Calculations on LiBiF6 (P312) with DFT (PBEsol) yield a mean electron mass of 1.00 electron masses.
With DFT (PBEsol), we obtain for triclinic Ga2AsPS6Se2 (P1) a mean electron mass of 0.72 electron masses.
Calculations on Rb2Au2Se3S (Amm2) with r2SCAN meta-GGA yield a mean electron mass of 0.67 electron masses.
With HSE06 hybrid DFT, we obtain for monoclinic NaLi2V3O6 (Cm) (remark: doubtful) a mean electron mass of 0.87 electron masses.
With r2SCAN meta-GGA, we obtain for tetragonal LiZnAsO4 (I-4) a mean electron mass of 0.46 electron masses.
Calculations on tetragonal Be4CdS5 (I-4m2) with DFT (PBEsol) yield a mean electron mass of 0.43 electron masses.
Calculations on Sb2S2Te (R3m) with rev-vdW-DF2 yield a mean electron mass of 0.40 electron masses.
Calculations on tetragonal PbCl2F (I4/mmm) with r2SCAN meta-GGA yield a mean electron mass of 0.28 electron masses.
With HSE06 hybrid DFT, we obtain for rhombohedral Mg2YSbO6 (R-3) a mean electron mass of 0.42 electron masses.
With DFT-LDA, we obtain for rhombohedral KIrSe2 (R-3m) a mean electron mass of 0.29 electron masses.
Calculations on orthorhombic Ca2FeO3 (Immm) with rev-vdW-DF2+U (remark: not the ground state) yield a mean electron mass of 0.92 electron masses.
With DFT (PBEsol), we obtain for trigonal InBAl6N8 (P3m1) a mean electron mass of 0.47 electron masses.
Calculations on Rb3AuI2 (Immm) with HLE17 (remark: doubtful) yield a mean electron mass of 0.80 electron masses.
Calculations on tetragonal AlGaTe5 (I-4) with SCAN+rVV10 yield a mean electron mass of 0.43 electron masses.
Calculations on tetragonal K2NiBr5 (I4mm) with r2SCAN meta-GGA (remark: doubtful) yield a mean electron mass of 1.68 electron masses.
Calculations on monoclinic MgGeO3 (C2/m) with DFT (PBEsol) yield a mean electron mass of 0.34 electron masses.
With HSE06+D3(BJ), we obtain for HfSn2S3Se3 (R3) a mean electron mass of 0.47 electron masses.
With DFT-LDA, we obtain for Sr3Lu2Ag2O5Se2 (I4/mmm) a mean electron mass of 0.24 electron masses.
Calculations on PGaO2S (P4mm) with MGGAC yield a mean electron mass of 0.24 electron masses.
Calculations on Na3SbS4 (P-43m) with DFT (PBEsol) yield a mean electron mass of 0.40 electron masses.
Calculations on rhombohedral Hg4Mg3Se2Te5 (R3m) with HSE06 hybrid DFT yield a mean electron mass of 0.06 electron masses.
With r²SCAN+D3(BJ), we obtain for Si2Sb2Te3Se3 (P1) a mean electron mass of 0.17 electron masses.
With r2SCAN meta-GGA, we obtain for tetragonal Fr2AsOCl5 (I4mm) (remark: doubtful: two programs disagree under PBEsol) a mean electron mass of 0.86 electron masses.
With rev-vdW-DF2, we obtain for monoclinic N2Se3O (Cc) (remark: doubtful) a mean electron mass of 2.77 electron masses.